## NaBa2LaPt2Zn2C12 (P-3m1)
r2SCAN+rVV10, for its lowest face results
surface energy γ: 0.39 J/m²
WF: 3.52 eV